Relaxed structures from a DFT study of these cases:
- an O vacancy with added 2 H near the interface of amorphous ZrO2 on amorphous SiO2
- an O vacancy near the interface of amorphous ZrO2 on amorphous SiO2

They can include metastable forms and reference structures, such as a clean host or a free molecule. Learned potentials proposed many of the starting structures, and made any amorphous part.

A periodic cell (H2O149Si35Zr40), relaxed in r2SCAN:
226
Lattice="11 0 0 0 11 0 0 0 24.5741" pbc="T T T"
O 7.045 3.648 0.119
Zr 8.081 7.345 0.113
Si 8.039 2.336 0.189
Zr 3.272 10.701 0.259
O 1.229 3.245 0.55
O 0.766 8.599 0.471
O 7.085 1.188 0.899
Zr 4.362 7.547 0.939
O 9.354 2.769 1.07
Zr 10.653 4.644 1.143
O 1.561 0.225 1.31
O 8.766 5.712 1.287
O 6.282 7.992 1.303
Zr 10.781 10.221 1.263
O 9.056 8.648 1.474
Zr 7.31 10.044 1.541
O 3.967 0.806 1.884
O 3.374 9.196 1.947
O 9.118 0.126 2.044
Zr 2.261 2.11 2.088
O 4.188 3.269 2.426
O 0.598 5.943 2.354
O 3.438 6.653 2.509
Zr 5.697 1.894 2.664
O 7.43 2.915 2.937
Zr 7.829 4.914 2.948
O 5.867 10.773 2.943
O 0.304 1.681 3.044
O 0.251 9.11 3.018
Zr 9.338 1.901 3.152
O 9.816 4.156 3.22
Zr 1.715 7.656 3.309
O 1.806 3.67 3.423
O 5.879 5.391 3.449
O 7.644 9.214 3.418
Zr 3.832 4.915 3.627
Zr 9.421 8.294 3.609
Zr 3.725 10.435 3.566
O 2.637 1.068 3.995
O 8.265 6.601 4.033
Zr 0.332 5.076 4.404
O 8.3 0.608 4.476
O 10.962 7.143 4.623
O 2.773 8.789 4.587
O 5.485 1.692 4.655
O 2.215 6.013 4.674
Zr 6.737 10.198 4.931
Zr 1.189 2.083 5.054
O 10.015 2.416 5.26
O 7.513 4.368 5.298
O 4.736 10.23 5.268
O 3.909 3.889 5.389
Zr 6.569 6.272 5.383
O 6.211 8.25 5.45
O 0.341 0.226 5.642
O 9.3 8.991 5.572
O 4.559 6.303 5.693
O 1.262 3.948 5.886
O 10.085 5.31 6.099
Zr 9.306 0.404 6.228
Zr 4.246 8.387 6.274
Zr 4.531 2.183 6.354
Zr 8.888 3.671 6.5
O 2.49 1.653 6.681
Zr 2.802 5.232 6.69
Zr 9.9 7.288 6.653
O 7.407 10.634 6.84
O 7.849 6.615 7.004
Zr 1.117 10.171 7.144
O 3.037 9.799 7.228
O 8.438 1.857 7.304
O 0.659 8.193 7.296
O 4.938 0.58 7.617
O 6.001 2.86 7.683
O 3.196 7.048 7.659
O 10.146 10.512 7.916
O 3.452 3.746 8.029
O 1.214 5.523 8.077
O 5.197 8.694 8.065
O 0.111 2.89 8.207
Zr 6.828 0.925 8.366
O 8.851 4.292 8.467
Zr 1.946 2.273 8.648
O 5.621 5.742 8.6
O 9.772 6.829 8.74
O 1.563 0.226 8.839
Zr 7.782 5.955 8.97
Zr 3.863 10.524 9.042
Zr 1.59 7.359 9.088
Zr 10.789 4.577 9.271
Zr 5.168 3.842 9.358
Zr 4.708 7.425 9.482
O 3.599 1.576 9.686
O 3.044 8.739 9.67
O 6.001 10.479 9.743
O 8.44 0.961 9.825
Zr 10.229 10.593 9.92
O 0.317 8.807 10.004
O 3.178 6.231 10.212
O 6.037 2.141 10.273
O 6.989 4.468 10.261
O 6.902 7.419 10.282
O 1.431 3.535 10.44
O 0.65 6.068 10.59
H 8.93 5.871 10.668
Zr 8.003 2.764 10.798
O 8.898 9.225 10.756
O 9.859 3.581 10.945
O 0.018 0.876 11.14
H 6.874 6.941 11.129
Zr 10.088 7.435 11.051
O 4.049 3.856 11.169
Zr 6.969 9.568 11.216
O 4.999 8.433 11.403
O 3.833 10.74 11.479
Zr 4.22 1.815 11.657
Zr 2.443 5.107 11.677
Zr 0.271 2.595 12.027
O 7.348 0.03 12.415
Si 4.1 9.407 12.352
O 2.385 2.021 12.571
O 7.941 2.506 12.734
O 0.234 7.602 12.676
O 7.189 8.279 13.116
O 2.855 8.745 13.136
O 5.474 1.722 13.174
O 0.902 4.365 13.196
Si 7.027 1.312 13.348
O 3.349 5.948 13.258
Si 8.435 7.142 13.336
O 5.168 9.792 13.553
O 0.278 1.85 13.912
Si 1.831 1.481 14.037
O 7.675 5.931 14.183
O 2.064 10.922 14.176
Si 10.974 7.588 14.268
Si 6.113 8.701 14.303
O 9.581 4.218 14.527
O 9.39 7.865 14.492
Si 2.26 9.382 14.516
Si 4.242 6.092 14.586
O 5.287 7.355 14.569
Si 0.17 4.607 14.666
O 4.98 4.656 14.791
O 7.426 0.976 14.865
O 0.377 6.182 14.947
O 0.874 8.729 14.964
O 2.732 2.238 15.117
Si 8.3 4.9 15.269
O 6.975 9.42 15.473
O 3.302 9.265 15.748
O 7.161 3.889 15.868
O 0.645 3.869 16.03
O 3.463 6.354 16.003
Si 7.634 10.845 15.978
Si 5.556 3.939 16.133
O 4.936 2.463 16.427
O 8.895 5.694 16.55
O 9.191 10.859 16.45
Si 3.389 2.019 16.575
O 0.301 1.399 17.039
O 3.145 0.513 17.068
Si 3.351 9.934 17.218
O 6.826 0.269 17.305
Si 0.88 2.92 17.315
O 5.023 4.798 17.42
Si 4.246 6.232 17.424
Si 10.004 0.611 17.643
O 2.483 2.91 17.582
O 5.468 7.279 17.622
O 4.778 9.762 17.882
Si 8.918 5.74 18.151
O 2.358 9.142 18.216
O 9.145 1.747 18.445
Si 6.146 10.348 18.42
O 3.189 6.578 18.599
O 0.166 3.413 18.687
O 10.263 6.475 18.65
O 8.715 4.277 18.79
O 7.714 6.568 18.751
O 7.024 9.041 18.793
O 10.366 10.519 18.787
Si 6.471 7.52 18.868
Si 9.67 3.073 19.226
Si 2.597 7.939 19.287
O 5.921 0.223 19.742
O 1.195 7.601 19.933
Si 10.663 7.185 20.04
O 5.807 7.153 20.295
Si 9.863 10.149 20.286
O 9.827 8.537 20.393
O 3.573 8.429 20.504
O 8.398 10.741 20.636
O 9.617 2.906 20.85
Si 6.99 0.481 20.913
O 7.172 2.072 21.024
O 10.471 6.115 21.253
O 10.9 10.837 21.335
Si 4.663 7.568 21.35
Si 8.327 2.856 21.833
O 3.911 6.264 21.948
O 7.773 4.318 22.242
O 6.322 10.947 22.276
O 5.4 8.467 22.505
O 1.065 7.466 22.726
Si 0.414 0.276 22.795
O 0.982 1.813 22.792
Si 10.7 6.533 22.805
O 5.185 4.192 22.919
O 2.591 4.055 22.96
Si 3.852 5.106 23.099
O 1.708 10.225 23.133
O 8.561 2.05 23.238
O 9.456 7.41 23.307
Si 6.127 9.708 23.261
Si 6.668 4.601 23.406
Si 1.967 2.75 23.706
Si 1.607 8.611 23.69
O 6.723 6.135 23.839
O 10.865 5.315 23.861
O 7.518 9.329 24.009
O 10.4 10.966 23.988
O 3.184 8.564 24.067
O 3.087 1.737 24.308
O 3.879 5.864 24.522
O 5.247 10.194 24.549

A periodic cell (H2O149Si35Zr40), relaxed in r2SCAN:
226
Lattice="11 0 0 0 11 0 0 0 24.5741" pbc="T T T"
O 7.024 3.653 0.097
Zr 8.062 7.349 0.119
Si 8.023 2.35 0.186
Zr 3.247 10.73 0.254
O 0.739 8.625 0.476
O 1.211 3.256 0.563
O 7.064 1.208 0.901
Zr 4.335 7.573 0.935
O 9.331 2.783 1.077
Zr 10.625 4.651 1.166
O 1.541 0.25 1.322
O 8.737 5.73 1.329
O 6.258 7.996 1.293
Zr 10.758 10.244 1.282
O 9.033 8.665 1.476
Zr 7.29 10.056 1.538
O 3.933 0.844 1.889
O 3.356 9.221 1.938
O 9.085 0.141 2.057
Zr 2.224 2.136 2.119
O 0.57 5.949 2.376
O 4.162 3.309 2.464
O 3.415 6.668 2.51
Zr 5.673 1.92 2.645
O 5.839 10.785 2.921
O 7.402 2.946 2.953
Zr 7.821 4.946 3.009
O 0.23 9.107 3.023
O 0.262 1.655 3.071
Zr 9.3 1.914 3.182
O 9.797 4.157 3.247
Zr 1.681 7.646 3.316
O 1.723 3.656 3.45
O 7.617 9.222 3.419
O 5.886 5.425 3.497
Zr 9.396 8.309 3.627
Zr 3.691 10.454 3.553
Zr 3.87 4.976 3.669
O 2.619 1.091 4.031
O 8.26 6.619 4.107
Zr 0.31 5.065 4.439
O 8.283 0.622 4.5
O 5.482 1.683 4.63
O 10.945 7.14 4.646
O 2.745 8.8 4.578
O 2.195 6.012 4.689
Zr 6.695 10.217 4.91
Zr 1.14 2.084 5.07
O 9.973 2.421 5.31
O 4.693 10.247 5.254
O 3.858 3.864 5.391
O 7.509 4.393 5.375
O 6.169 8.265 5.444
Zr 6.587 6.293 5.501
O 4.545 6.288 5.648
O 9.326 9.024 5.563
O 0.304 0.227 5.668
O 1.246 3.936 5.919
O 10.078 5.295 6.152
Zr 4.198 8.394 6.241
Zr 9.273 0.387 6.262
Zr 4.492 2.151 6.31
Zr 8.854 3.674 6.603
O 2.42 1.63 6.735
Zr 2.802 5.207 6.698
Zr 9.944 7.308 6.651
O 7.38 10.647 6.8
O 7.932 6.775 7.032
Zr 1.101 10.209 7.174
O 0.71 8.205 7.305
O 2.998 9.811 7.252
O 8.497 1.827 7.462
O 4.902 0.571 7.566
O 5.961 2.869 7.566
O 3.211 7.035 7.611
O 10.133 10.396 7.933
O 5.149 8.767 8.013
O 3.479 3.743 8.075
O 1.252 5.472 8.114
Zr 6.754 0.925 8.327
O 0.081 2.925 8.263
O 5.756 5.729 8.409
O 8.751 4.388 8.517
Zr 1.946 2.314 8.659
O 9.906 6.798 8.777
O 1.446 0.27 8.959
Zr 7.83 6.194 9.046
Zr 1.674 7.322 9.052
Zr 3.879 10.485 9.052
Zr 5.282 3.899 9.296
Zr 10.709 4.612 9.292
Zr 4.876 7.458 9.461
O 8.294 0.224 9.74
O 3.67 1.571 9.682
O 3.14 8.672 9.688
O 7.01 7.872 9.805
O 5.839 10.624 9.778
Zr 10.341 10.459 9.922
O 6.575 2.378 10.016
O 0.48 8.759 10.061
O 3.35 6.162 10.151
O 1.415 3.479 10.502
O 6.609 5.091 10.544
O 0.774 6.011 10.61
H 8.978 5.926 10.736
O 9.738 3.545 10.946
Zr 8.356 1.977 10.963
O 9.147 9.145 10.986
Zr 7.142 9.587 10.979
O 4.09 3.764 11.132
O 10.356 1.04 11.195
Zr 10.262 7.389 11.174
H 6.924 4.809 11.412
O 5.132 8.473 11.368
O 3.731 10.701 11.489
Zr 2.546 5.115 11.596
Zr 4.042 1.764 11.691
Zr 0.223 2.714 12.063
O 7.436 0.298 12.183
Si 4.206 9.405 12.328
O 2.25 1.91 12.588
O 7.848 2.634 12.778
O 0.423 7.492 12.788
O 7.355 8.397 13.03
O 5.395 1.712 13.115
O 0.835 4.346 13.237
O 3.353 5.971 13.204
O 3.023 8.714 13.193
Si 6.962 1.383 13.325
Si 8.542 7.205 13.331
O 5.306 9.877 13.473
O 0.153 1.835 13.903
Si 1.66 1.328 14.042
O 1.733 10.748 14.006
O 7.709 6.027 14.169
Si 6.225 8.739 14.186
O 5.358 7.405 14.39
Si 0.072 7.509 14.366
Si 4.288 6.175 14.498
O 9.502 7.899 14.515
Si 2.304 9.343 14.511
O 9.525 4.229 14.59
Si 0.119 4.554 14.72
O 4.974 4.714 14.715
O 7.362 0.915 14.801
O 2.653 1.91 15.146
O 0.361 6.097 15.083
O 1.063 8.537 15.105
Si 8.257 4.977 15.279
O 7.032 9.375 15.438
O 3.364 9.526 15.713
O 7.119 3.944 15.832
O 3.569 6.511 15.932
Si 7.622 10.821 15.944
O 0.602 3.743 16.028
Si 5.511 3.967 16.054
O 4.906 2.478 16.271
O 9.174 10.875 16.428
Si 3.404 1.973 16.576
O 8.784 5.788 16.582
O 0.34 1.307 17.077
O 6.771 0.218 17.255
O 3.33 0.561 17.325
Si 0.89 2.844 17.33
O 4.924 4.768 17.348
Si 3.405 9.966 17.265
Si 4.31 6.275 17.365
O 2.497 2.921 17.522
O 5.645 7.165 17.581
Si 10.003 0.558 17.651
O 4.812 9.591 17.91
Si 8.92 5.728 18.178
O 2.347 9.169 18.189
Si 6.17 10.268 18.396
O 9.156 1.695 18.457
O 3.27 6.661 18.537
O 10.293 6.43 18.65
O 0.197 3.334 18.711
O 8.751 4.219 18.704
O 7.11 8.998 18.749
O 10.334 10.448 18.782
Si 6.54 7.484 18.89
O 7.778 6.51 18.954
Si 9.682 3.03 19.222
Si 2.61 7.967 19.26
O 5.94 0.15 19.713
O 1.224 7.551 19.892
Si 10.692 7.146 20.04
O 5.773 7.208 20.281
Si 9.86 10.109 20.299
O 9.867 8.499 20.416
O 3.542 8.465 20.509
O 8.389 10.68 20.658
O 9.598 2.904 20.844
Si 6.985 0.438 20.9
O 7.173 2.029 20.994
O 10.497 6.089 21.264
Si 4.632 7.594 21.346
O 10.882 10.843 21.335
Si 8.3 2.838 21.819
O 3.884 6.279 21.927
O 7.728 4.298 22.206
O 6.292 10.939 22.263
O 5.369 8.468 22.519
O 1.039 7.49 22.73
Si 0.384 0.294 22.8
O 0.945 1.835 22.799
Si 10.686 6.54 22.814
O 5.153 4.21 22.912
O 2.559 4.078 22.966
Si 3.823 5.128 23.089
O 1.682 10.25 23.139
O 8.541 2.053 23.234
O 9.428 7.406 23.298
Si 6.1 9.713 23.265
Si 6.645 4.604 23.386
Si 1.941 2.767 23.709
Si 1.579 8.636 23.695
O 6.728 6.137 23.816
O 10.846 5.336 23.89
O 7.494 9.336 24.01
O 10.376 10.979 23.997
O 3.156 8.591 24.064
O 3.07 1.749 24.283
O 3.86 5.897 24.506
O 5.224 10.213 24.55
